Simulation summary

[PBEsol] In2NSb [R3m]: direction-averaged Drude plasma frequency = 4.120 eV, free-carrier plasma energy in the ab plane = 4.527 eV, directionally averaged resistivity–mean free path product = 19.14 10⁻¹⁶ Ω m², basal-plane resistivity scaling figure of merit (ρ0λ) = 16.71 10⁻¹⁶ Ω m²
[PBEsol] VNbN2 [Imm2], -1.2% strain applied along the [001] axis (remark: doubtful): direction-averaged Drude plasma frequency = 1.710 eV